Computed values

When monoclinic CoFBr [P2<sub>1</sub>/m] is calculated with LDA+U, the largest spin moment on one atom is 2.615 μB. We ran HISS on ZnVAlO4 [Imma] and found that its largest spin moment on one atom is 1.661 μB. We ran r²SCAN on Bi2CeLi3 [P-3m1, #164] ((10-10) in-plane biaxial strain of -0.75%) and found that its largest spin moment on one atom is 1.053 μB, its energy relative to the unstrained cell is 0.737 meV/atom and its mean in-plane stress, positive in tension is -0.658 GPa. When rhombohedral NiSiO<sub>3</sub> [R-3] (-0.75% [0001] uniaxial strain) is calculated with TASK, the largest spin moment on one atom is 1.693 μB. We ran r²SCAN on half-Heusler GdPdSb and found that its largest spin moment on one atom is 6.821 μB.